Calculated properties

Formula & System & Theory & Remark & Result \\
\hline
tetragonal polymorph of Hf$_{0.5}$Zr$_{0.5}$O$_2$ (P42/nmc) with titanium replacing 6.25% of the host cations & relaxed lattice parameters and positions (zero stress), one Hf$_{15}$Zr$_{15}$Ti$_2$O$_{64}$ SQS, no configurational averaging & HSE06 on r2SCAN+rVV10 geometries & the same calculation in r2SCAN+rVV10 missed its lab check & energy difference from the polar Pca2_1 phase, E − E(Pca2_1) 37.4 meV per formula unit \\
layer of adsorbed NH on silicon-terminated CoSi$_2$ (111) & slab cell with a surface area of 1.12 nm² & rev-vdW-DF2 & not checked against measurements; the surface itself rearranges; at best metastable in rev-vdW-DF2; lies above a mixture of thinner and denser layers in rev-vdW-DF2 & average formation energy per adsorbed species at 13.5 per square nanometre, relative to NH$_3$ and H$_2$ in the gas phase 0.14 eV \\
zinc-blende CdS & lanthanum-on-cadmium substitution & DD-RSH-CAM + a hydrogenic model with r2SCAN's band mass & less sure for a partly filled d or f shell; this method missed its lab check & donor level (+/0) above E$_v$ 2.65 eV; donor level (+/0) below E$_c$ 0.03 eV \\
Mg,O-codoped wurtzite Al$_{0.75}$Sc$_{0.25}$N with 2.08% of the cation sites occupied by Mg and 2.08% of the anion sites by O & relaxed lattice parameters and positions (zero stress), one Al$_{35}$Sc$_{12}$MgN$_{47}$O SQS, no configurational averaging & r2SCAN+rVV10 & - & (Z*$_{11}$ + Z*$_{22}$)/2 of Al, mean, with axis 3 along c 2.61 e; Z*$_{33}$(Al), mean, with axis 3 along c 2.72 e; (Z*$_{11}$ + Z*$_{22}$)/2 of Sc, mean, with axis 3 along c 3.01 e; Z*$_{33}$(Sc), mean, with axis 3 along c 3.24 e; (Z*$_{11}$ + Z*$_{22}$)/2 of Mg, mean, with axis 3 along c 1.91 e; Z*$_{33}$(Mg), mean, with axis 3 along c 1.98 e \\